Computed values

| Formula | Space group | System | Functional | Remark | Result |
|---|---|---|---|---|---|
| cubic PbTiF₆ | Fm3̄m, No. 225 | cell parameters taken from CaTiF₆ | HSEsol | - | calculated min. direct gap 4.325 eV |
| trigonal Cd₂Mg₂SSe₃ | P3m1, No. 156 | - | DFT (LDA) | - | softest optical mode frequency at q = 0 (negative if unstable) 31.20 cm^-1 |
| trigonal Cu₂Sn | P3̄m1, No. 164 | - | MS-PBEl | doubtful: the cell isn't fully relaxed | average volume per atom 15.4 Å^3/atom |
| CsKAgSb | P21/m | -2.4% biaxial strain in the (001) plane | DFT-PBEsol | - | softest optical mode frequency at q = 0 (negative if unstable) 42.70 cm^-1 |
| Cd2Hg2SeTe3 | P3m1 | - | PET-OMat-S (machine-learned potential) | - | softest optical mode frequency at q = 0 (negative if unstable) 19.20 cm^-1 |
| wurtzite-derived magnesium germanium nitride | - | - | DFT (r2SCAN) | - | average volume per atom 11.7 Å^3/atom |
| rhombohedral BaCaBiSbO₆ | R3, No. 146 | - | DFT (r2SCAN) | - | average high-frequency dielectric constant 4.740; n∞ (orientational average) 2.177; Δn (ne − no) -0.083 |
| rhombohedral GaIn₄As₃Sb₂ | R3m, No. 160 | - | DFT (r2SCAN) | - | density 5.539 g cm⁻³; ⟨dNN⟩ 2.628 Å; lattice parameter along the a axis 4.388 Å; lattice parameter c 53.79 Å; average distance from the In site to its 4 nearest neighbors 2.706 Å |
| rhombohedral LiPbNO | R3m, No. 160 | - | DFT (r2SCAN) | - | average volume per atom 14.6 Å^3/atom |
| cristobalite-type PNO | I2₁2₁2₁, No. 24 | - | DFT (r2SCAN) | - | longest center-to-vertex distance in the P coordination polyhedron 1.596 Å |
| Sb2As2TeSe5 | Cm | - | r2SCAN+D3(BJ) | - | density 5.634 g cm⁻³; ⟨dNN⟩ 2.607 Å; lattice parameter along the a axis 13.99 Å; lattice parameter b 3.917 Å; lattice parameter c 9.927 Å; ∠(a, c) of the conventional cell 96.98 ° |
| orthorhombic SnSi₄C₅ | Imm2, No. 44 | - | DFT-PBEsol | - | electron effective mass 0.29 m0 |
| tetragonal Sr₂AuO₄ | I4/mmm, No. 139 | - | DFT (r2SCAN) | - | density 6.990 g cm⁻³; ⟨dNN⟩ 2.137 Å; lattice parameter along the a axis 4.101 Å; lattice parameter c 12.32 Å; average distance from the Au site to its 6 nearest neighbors 2.042 Å |
| cubic CaAgRhH₆ | F4̄3m, No. 216 | [001] axis strained uniaxially by +1.5% | DFT-PBEsol | without LO-TO splitting | highest Γ-point phonon frequency 1903 cm^-1 |
| W2C | I4/mcm | - | hybrid DFT (HSE06) | - | DOS within ~0.4 eV of EF 0.372 states/eV per atom; maximum phonon frequency at Γ (simulation cell) 700.9 cm^-1 |
| monoclinic Si₃GeC₆ | Cm, No. 8 | - | DFT-PBEsol | doubtful: two programs disagree under PBEsol | electron effective mass 0.57 m0 |